Computed values

With PBE0, we obtain for Pb2TeS (R-3m) ((0001)-plane biaxial strain: +3%, cell clamped out of plane) a computed smallest direct gap of 1.778 eV.
Calculations on HfSnSSe3 (P3m1) (+2% biaxial strain in the (0001) plane, other dimensions held) with TPSS yield a computed smallest direct gap of 1.252 eV.
With GW (G0W0@PBE), we obtain for RuOS (Pmn21) a computed band gap of 2.0 eV.
Calculations on Nb2WMoS8 (Cm) with PBE+D3(BJ) yield a lattice constant a of 11.87 Å, a lattice constant b of 3.232 Å, a lattice constant c of 11.22 Å, a density of 5.642 g/cm³, a mean distance to the nearest neighbour of 2.416 Å and a β of the conventional cell of 99.06 °.
With PET-OMat-S (machine-learned potential), we obtain for TiCr2Ge6 (C222) (-4.5% biaxial strain in the (001) plane) an energy relative to the unstrained cell of 46.25 meV/atom and a mean in-plane stress, positive in tension of -12.73 GPa.
With DFT-PBEsol, we obtain for Sc2YGaN4 (Pmmm) (using the Sc2InGaN4 cell parameters) a lowest optical phonon at the zone centre (negative if imaginary) of 42.38 cm⁻¹.
With DFT-PBE, we obtain for LuInGaAlO6 (Cm) (under uniaxial strain of +1.2% in the [010] direction) a longest distance from Lu to its first shell of neighbours of 2.432 Å and a mean transverse strain of -0.206 %.
Calculations on HfTa2Nb2C5 (P1) (P1 ordering) with DFT-PBEsol yield a volume of 11 Å³ per atom.
With PBE+D3(BJ), we obtain for PdNiTe4 (P2/m) ((001)-plane biaxial strain: -1.5%) a lattice constant a of 4.996 Å, a lattice constant b of 3.871 Å, a lattice constant c of 6.961 Å, a density of 8.332 g/cm³, a mean distance to the nearest neighbour of 2.599 Å and a shortest distance from Pd to its first shell of neighbours of 2.693 Å.
Calculations on LiSnV2F9 (C2/c) with PBE+U yield a lattice constant a of 7.726 Å, a lattice constant b of 12.74 Å, a lattice constant c of 7.415 Å and a β of the conventional cell of 94.80 °.
Experiment gives Ru2FeSn (Fm-3m) a saturation moment per atom of 0.825 μB (Heusler, 77 K, in a field of 7 kOe). Calculations on Ru2FeSn (Fm-3m) with DFT (r2SCAN) yield a net magnetic moment of 1.1 μB per atom.
With DFT-PBEsol, we obtain for B20 FeSi a lowest optical phonon at the zone centre (negative if imaginary) of 214.6 cm⁻¹.
Calculations on Si3P4 (P63) with hybrid DFT (HSE06) yield a computed band gap of 0.9 eV.
With DFT-PBE, we obtain for HfZr3O8 (P1) (remark: doubtful) a hole mass (harmonic mean over directions) of 2.691 m_e.
Calculations on AuIn2Sb2 (P-3m1) (P = 2 GPa) with SevenNet-l3i5 (machine-learned potential) yield a volume of 25 Å³ per atom.
Calculations on InGa3Al2P6 (P-4m2) with DFT-PBEsol yield a formation energy of -0.4 eV per atom.